Calculated properties

| Compound | System | Theory | Remark | Surface energy (mean of both faces, relative to the crystal and free NH3 at 0 K) [J/m2] | Energy relative to the bulk monoclinic (P21/c) phase and free NH3 at 0 K [meV per cation] | Energy of the crystal that it was cut from relative to the bulk monoclinic (P21/c) phase [meV per cation] |
|---|---|---|---|---|---|---|
| antipolar Pbca Hf₀.₅Zr₀.₅O₂ (100) slab in vacuum (6 cation layers) | 10.0 x 5.2 x 5.1 Å reference cell for hkl, interleaved Hf and Zr planes, top and bottom surfaces each with 2 NH₃ adsorbed per 27 Å² cell | LDA on r2SCAN+rVV10 geometries | not checked against measurements | 0.06 | 43.0 | 26.8 |